Simulation summary

r²SCAN run on RaHg₅ [P6/mmm, no. 191] finished: width of hyperbolic range = 0.00 eV, mean interband ε2 from 800 to 2500 nm = 26
r²SCAN run on Y2RhIr3Si4 [P-4m2] finished: bulk modulus = 182 GPa
r²SCAN run on AuIn₈Sn₂ [C2/m, no. 12] finished: bulk modulus = 43 GPa
r²SCAN+U run on flinkite (Mn₃(AsO₄)(OH)₄) finished: calculated band gap = 1.62 eV
r²SCAN+rVV10 run on Rb₃SmTb₂S₆ [C2/m, no. 12] finished: volume = 27.5 Å³ per atom
r²SCAN run on Sr2MgSnS5 [Cmc21] finished: energy above hull = 67 meV/atom, cohesive energy = 4.18 eV/atom, density = 3.67 g/cm³, formation energy with spin-orbit coupling = -1.584 eV/atom
r²SCAN run on La₂NbRh₃As₄ [P4̄m2, no. 115] finished: mean Bader charge (La) = 1.57 e, mean Bader charge (Nb) = 1.01 e, mean Bader charge (Rh) = -0.62 e, mean Bader charge (As) = -0.58 e
r²SCAN run on Gd₃Lu₁₃O₂₄ [C2, no. 5] finished: calculated least direct gap = 3.96 eV
r²SCAN run on BaAgAl2 [R-3m] finished: interband ε2 (0.5 eV) = 26, interband ε2 (0.75 eV) = 17, interband ε2 (1 eV) = 16, interband ε2 (1.25 eV) = 14, interband ε2 (1.5 eV) = 13, interband ε2 (2 eV) = 9.8
r²SCAN run on KLuCuS₃ [Cmcm, no. 63] finished: volume = 22.9 Å³ per atom
r²SCAN+U run on FeIn₂TeO₈ [Cmmm, no. 65] finished: mean Bader charge (Fe) = 2.01 e, mean Bader charge (In) = 2.05 e, mean Bader charge (Te) = 3.45 e, mean Bader charge (O) = -1.20 e
r²SCAN run on Ti₈FeZn₃ [P4/mmm, no. 123] finished: volume = 15.6 Å³ per atom
r²SCAN run on Sm₂CoGa₈ [P4/mmm, no. 123] finished: interband ε2 (3 eV) = 19, interband ε2 (5 eV) = 7.1
r²SCAN run on BaLa₂H₈ [Immm, no. 71] finished: calculated least direct gap = 2.60 eV
r²SCAN run on LaYNiRh [Amm2, no. 38] finished: mean Bader basin volume (La) = 22.8 Å³, mean Bader basin volume (Y) = 16.5 Å³, mean Bader basin volume (Ni) = 21.4 Å³, mean Bader basin volume (Rh) = 26.7 Å³
r²SCAN+rVV10 run on LiTlUTe₃ [Cmcm, no. 63] finished: electron density of states mass = 8.0 m_e, effective density of conduction states at 300 K = 5.6e+20 per cm³, distance to the next conduction band of its spin = 0.00 eV, hole mass = 1.9 m_e, hole density of states mass = 2.4 m_e, effective density of valence states at 300 K = 9.4e+19 per cm³
r²SCAN run on Hf₂IrCu [P4/mmm, no. 123] finished: reflectance (450 nm) = 41 %, reflectance (550 nm) = 52 %, reflectance (633 nm) = 54 %, reflectance (650 nm) = 55 %
r²SCAN+rVV10 run on SnGeSe₃ [P2₁/c, no. 14] finished: calculated least direct gap with spin-orbit coupling = 1.29 eV
r²SCAN run on ScZrTiAl [P4/nmm] finished: mean Bader charge (Sc) = 1.01 e, mean Bader charge (Zr) = -0.20 e, mean Bader charge (Ti) = 0.58 e, mean Bader charge (Al) = -1.39 e
r²SCAN+U+rVV10 run on Rb₂MnInBr₆ [Fm3̄m, no. 225] finished: states at the Fermi level = 0.12 per eV per atom
r²SCAN run on Zr10Ge7 [P-31m] finished: mean interband ε2 from 800 to 2500 nm = 28
r²SCAN run on Tm₂Mo₂C₃ [C2/m, no. 12] finished: resistivity times mean free path along worst axis = 47.4 ×10⁻¹⁶ Ω m²
r²SCAN run on Ti4Ta2Sn3C3 [C2/c] finished: plasma frequency = 4.15 eV, rms Fermi velocity = 4.55 ×10⁵ m/s, resistivity times mean free path = 15.2 ×10⁻¹⁶ Ω m², lowest plasma frequency = 2.53 eV, highest plasma frequency = 4.76 eV, resistivity times mean free path along best axis = 12.1 ×10⁻¹⁶ Ω m²
r²SCAN run on Sc₂VInC [P4/mmm, no. 123] finished: formation energy = -0.64 eV per atom